Computed values

| formula | case | theory | remark | result |
|---|---|---|---|---|
| the reaction CH2CHCH2* → CH2CHCH* + H* on Ir(100) | - | rev-vdW-DF2 | - | breaking C-H bond distance at the TS 1.51 Å; imaginary frequency of the transition state (magnitude, rigid slab) 772 1/cm; net Bader charge of the adsorbate at the transition state -0.17 e; zero-point energy correction to the forward activation energy -0.13 eV |
| reaction Rh(cod)(Cp)* + O* → Rh(cyclo[CCHCHCHCH])(cod)* + OH* on Rh(211) precovered with 7.9 O per nm² | 1.78 nm² cell, cod: 1,5-cyclooctadiene | rev-vdW-DF2 | the layer rearranges into a higher form than its reference, and a lower one may exist | breaking C-H bond distance at the TS 1.37 Å; H-O bond length in the transition state (forming bond) 1.32 Å; imaginary frequency of the transition state (magnitude, rigid slab) 1509 1/cm; net Bader charge of the adsorbate at the transition state -0.23 e; zero-point energy correction to the forward activation energy -0.13 eV |